First-principles data

When orthorhombic ScPb$_2$ (Cmcm) is calculated with r2SCAN meta-GGA, the volume is 26.1 A^3/atom.